DFT results

compound, space group, case, theory, remark, "defect-induced change in the 2p binding energy of one aluminum atom 1.6 Å from the center of the defect (initial-state model, relative to the perfect crystal) [eV]"
α-aluminium oxide, R-3c, "C dopant on an Al site paired with an Al vacancy defect (C_Al–Vac_Al), in the q = -2 charge state", DFT-r2SCAN, "such values missed their lab check, which had only other elements", -0.48